Au2SrGe (Cmcm), recoil-free γ-ray resonance absorption by gold-197 | r2SCAN | quadrupole splitting (Au): -2.01 mm/s | field gradient Vzz (Au): -18.9 ×10²¹ V/m² | field gradient's asymmetry (Au): 0.16
Au2AgFrS2 (C2/m), recoil-free γ-ray resonance absorption by gold-197 | r2SCAN+rVV10 | quadrupole splitting (Au): -5.36 mm/s | field gradient Vzz (Au): -50.4 ×10²¹ V/m² | field gradient's asymmetry (Au): 0.13
Ir2Hf2Mg (P4/mbm), recoil-free γ-ray resonance absorption by iridium-193 | r2SCAN | quadrupole splitting (Ir): 1.33 mm/s | field gradient Vzz (Ir): 7.51 ×10²¹ V/m² | field gradient's asymmetry (Ir): 0.99
IrAgBr4 (C2/m), recoil-free γ-ray resonance absorption by iridium-193 | r2SCAN+rVV10 | quadrupole splitting (Ir): -2.51 mm/s | field gradient Vzz (Ir): -16.0 ×10²¹ V/m² | field gradient's asymmetry (Ir): 0.33
Sn4AuRh3La2 (P-4m2), recoil-free γ-ray resonance absorption by gold-197 | r2SCAN | quadrupole splitting (Au): 0.43 mm/s | field gradient Vzz (Au): 4.05 ×10²¹ V/m² | field gradient's asymmetry (Au): 0.00
AuInSb2 (P2/m), 197Au Mössbauer spectrum | r2SCAN+rVV10 | quadrupole splitting (Au): 2.65 mm/s | field gradient Vzz (Au): 24.2 ×10²¹ V/m² | field gradient's asymmetry (Au): 0.44
Al2AuPdSr (P4/nmm), recoil-free γ-ray resonance absorption by gold-197 | r2SCAN | quadrupole splitting (Au): 0.78 mm/s | field gradient Vzz (Au): 7.38 ×10²¹ V/m² | field gradient's asymmetry (Au): 0.00
BaYAuTe2S (Cmcm), 197Au Mössbauer spectrum | r2SCAN+rVV10 | quadrupole splitting (Au): -0.26 mm/s | field gradient Vzz (Au): -2.25 ×10²¹ V/m² | field gradient's asymmetry (Au): 0.75
AuAg2Ba (R3m), recoil-free γ-ray resonance absorption by gold-197 | r2SCAN | quadrupole splitting (Au): 2.41 mm/s | field gradient Vzz (Au): 22.7 ×10²¹ V/m² | field gradient's asymmetry (Au): 0.00
AuPd2La (R-3m), recoil-free γ-ray resonance absorption by gold-197 | r2SCAN | quadrupole splitting (Au): 3.05 mm/s | field gradient Vzz (Au): 28.7 ×10²¹ V/m² | field gradient's asymmetry (Au): 0.00
IrRh4Ta5 (P4/mmm), recoil-free γ-ray resonance absorption by iridium-193 | r2SCAN | quadrupole splitting (Ir): -0.06 mm/s | field gradient Vzz (Ir): -0.39 ×10²¹ V/m² | field gradient's asymmetry (Ir): 0.00
AuGeP (R3m), 197Au Mössbauer spectrum | r2SCAN | quadrupole splitting (Au): -6.24 mm/s | field gradient Vzz (Au): -58.8 ×10²¹ V/m² | field gradient's asymmetry (Au): 0.00
Au2Rh3Ca8 (Cmmm), recoil-free γ-ray resonance absorption by gold-197 | r2SCAN | quadrupole splitting (Au): -0.45 mm/s | field gradient Vzz (Au): -4.24 ×10²¹ V/m² | field gradient's asymmetry (Au): 0.04
InIr2Y3 (P4/mmm), recoil-free γ-ray resonance absorption by iridium-193 | r2SCAN | quadrupole splitting (Ir): 0.92 mm/s | field gradient Vzz (Ir): 5.97 ×10²¹ V/m² | field gradient's asymmetry (Ir): 0.00
Au2Pt3La (P6/mmm), recoil-free γ-ray resonance absorption by gold-197 | r2SCAN | quadrupole splitting (Au): -3.40 mm/s | field gradient Vzz (Au): -32.0 ×10²¹ V/m² | field gradient's asymmetry (Au): 0.00
AuCuIr (P4/nmm), recoil-free γ-ray resonance absorption by iridium-193 | r2SCAN | quadrupole splitting (Ir): -0.58 mm/s | field gradient Vzz (Ir): -3.74 ×10²¹ V/m² | field gradient's asymmetry (Ir): 0.00
Y2Au6In (P-3m1), 197Au Mössbauer spectrum | r2SCAN | quadrupole splitting (Au): 0.81 mm/s | field gradient Vzz (Au): 6.71 ×10²¹ V/m² | field gradient's asymmetry (Au): 0.94
AgAuIn2O4 (P-6m2), 197Au Mössbauer spectrum | r2SCAN | quadrupole splitting (Au): -2.96 mm/s | field gradient Vzz (Au): -27.9 ×10²¹ V/m² | field gradient's asymmetry (Au): 0.00
Rh3AuB (R-3m), 197Au Mössbauer spectrum | r2SCAN | quadrupole splitting (Au): 0.88 mm/s | field gradient Vzz (Au): 8.29 ×10²¹ V/m² | field gradient's asymmetry (Au): 0.00
CuIrY2C (P4/mmm), recoil-free γ-ray resonance absorption by iridium-193 | r2SCAN | quadrupole splitting (Ir): -10.28 mm/s | field gradient Vzz (Ir): -66.7 ×10²¹ V/m² | field gradient's asymmetry (Ir): 0.00
Ba6RhAu2O (P21/c), 197Au Mössbauer spectrum | r2SCAN | quadrupole splitting (Au): 0.95 mm/s | field gradient Vzz (Au): 8.39 ×10²¹ V/m² | field gradient's asymmetry (Au): 0.63
Pd3Au2In2 (C2/m), 197Au Mössbauer spectrum | r2SCAN | quadrupole splitting (Au): 0.90 mm/s | field gradient Vzz (Au): 8.50 ×10²¹ V/m² | field gradient's asymmetry (Au): 0.00
IrV2Nb (Ama2), recoil-free γ-ray resonance absorption by iridium-193 | r2SCAN | quadrupole splitting (Ir): -0.21 mm/s | field gradient Vzz (Ir): -1.35 ×10²¹ V/m² | field gradient's asymmetry (Ir): 0.03
AuPt3 (R-3m), recoil-free γ-ray resonance absorption by gold-197 | r2SCAN | quadrupole splitting (Au): -0.14 mm/s | field gradient Vzz (Au): -1.29 ×10²¹ V/m² | field gradient's asymmetry (Au): 0.00
CrRh6Ir2 (C2/m), 193Ir Mössbauer spectrum | r2SCAN | quadrupole splitting (Ir): 0.64 mm/s | field gradient Vzz (Ir): 4.13 ×10²¹ V/m² | field gradient's asymmetry (Ir): 0.02
IrMgCa4 (C2/c), recoil-free γ-ray resonance absorption by iridium-193 | r2SCAN | quadrupole splitting (Ir): -5.13 mm/s | field gradient Vzz (Ir): -32.9 ×10²¹ V/m² | field gradient's asymmetry (Ir): 0.25
GaAuPd2Sc4 (R-3m), recoil-free γ-ray resonance absorption by gold-197 | r2SCAN | quadrupole splitting (Au): 0.02 mm/s | field gradient Vzz (Au): 0.181 ×10²¹ V/m² | field gradient's asymmetry (Au): 0.00
ScIrZn (Cmcm), 193Ir Mössbauer spectrum | r2SCAN | quadrupole splitting (Ir): 2.91 mm/s | field gradient Vzz (Ir): 17.6 ×10²¹ V/m² | field gradient's asymmetry (Ir): 0.66
Ga2ZnIr (Cmcm), recoil-free γ-ray resonance absorption by iridium-193 | r2SCAN | quadrupole splitting (Ir): 3.35 mm/s | field gradient Vzz (Ir): 20.7 ×10²¹ V/m² | field gradient's asymmetry (Ir): 0.57
AuTi2ScN (P4/mmm), recoil-free γ-ray resonance absorption by gold-197 | r2SCAN | quadrupole splitting (Au): -0.29 mm/s | field gradient Vzz (Au): -2.72 ×10²¹ V/m² | field gradient's asymmetry (Au): 0.28
La4IrSe2S (P2/m), 193Ir Mössbauer spectrum | r2SCAN+rVV10 | quadrupole splitting (Ir): -7.02 mm/s | field gradient Vzz (Ir): -45.4 ×10²¹ V/m² | field gradient's asymmetry (Ir): 0.16
Mg2IrAg2 (I4/mmm), 193Ir Mössbauer spectrum | r2SCAN | quadrupole splitting (Ir): 1.65 mm/s | field gradient Vzz (Ir): 10.7 ×10²¹ V/m² | field gradient's asymmetry (Ir): 0.00